DFT results

hexagonal holmium(10-10) on cubic cadmium sulfide (110) | r2SCAN+rVV10 with HSE06 band edges (remark: this method failed a lab check: a barrier's change between two metals on one substrate; 4f levels left out) | Schottky barrier height for electrons -0.191 eV | Schottky barrier height for holes 2.30 eV
Pt(111) on CaTiO3(001) (orthorhombic perovskite structure) | r2SCAN+rVV10 with HSE06 band edges | Schottky barrier height for electrons 0.837 eV
L12 trinickel silicide (110) on trigonal lanthanum oxide (0001) | r2SCAN+rVV10 with HSE06 band edges (remark: this method failed a lab check: a barrier's change between two metals on one substrate) | Schottky barrier height for electrons 1.91 eV | Schottky barrier height for holes 3.36 eV
ruthenium aluminide (110) on top of lanthanum aluminate (11−20) | r2SCAN+rVV10 with HSE06 band edges | Schottky barrier height for electrons 1.51 eV
fcc gold(111) on trigonal gallium phosphate (10-12), fit 2 | r2SCAN+rVV10 with HSE06 band edges (remark: this method failed a lab check: a barrier's change between two metals on one substrate) | Schottky barrier height for electrons 2.25 eV | Schottky barrier height for holes 4.47 eV
fcc gold(111) on hexagonal BaAgSb(0001) | r2SCAN+rVV10 with HSE06 band edges (remark: this method failed a lab check: a barrier's change between two metals on one substrate) | Schottky barrier height for electrons 0.804 eV | Schottky barrier height for holes -0.449 eV
hexagonal hafnium(10-11) on orthorhombic Ag<sub>2</sub>GeS<sub>3</sub>(010) | r2SCAN+rVV10 with HSE06 band edges (remark: this method failed a lab check: a barrier's change between two metals on one substrate) | Schottky barrier height for electrons 0.422 eV | Schottky barrier height for holes 1.20 eV
R-3m MoB2(10-14) on Pmc21 AlGaN2(010) [wurtzite (10-10)] | r2SCAN+rVV10 with HSE06 band edges (remark: this method failed a lab check: a barrier's change between two metals on one substrate) | Schottky barrier height for electrons 1.47 eV | Schottky barrier height for holes 2.92 eV
bcc sodium(110) on titanium dioxide (110) [P4<sub>2</sub>/mnm] | r2SCAN+rVV10 with HSE06 band edges (remark: this method failed a lab check: a barrier's change between two metals on one substrate) | Schottky barrier height for electrons 0.363 eV | Schottky barrier height for holes 3.01 eV
Cu(111) on K-ended KMgF3(001) (cubic perovskite structure) | r2SCAN+rVV10 with HSE06 band edges | Schottky barrier height for electrons 5.63 eV
copper(100) contact to ML titanium trisulfide | r2SCAN+rVV10 with HSE06 band edges (remark: the sheet didn't stay whole; this method failed a lab check: a barrier's change between two contacts, against spectra) | Schottky barrier height for electrons 0.304 eV | Schottky barrier height for holes 0.811 eV
fcc gold(111) on rhombohedral RbTmS<sub>2</sub>(0001), fit 2 | r2SCAN+rVV10 with HSE06 band edges (remark: this method failed a lab check: a barrier's change between two metals on one substrate; 4f levels left out) | Schottky barrier height for electrons 2.90 eV | Schottky barrier height for holes 0.282 eV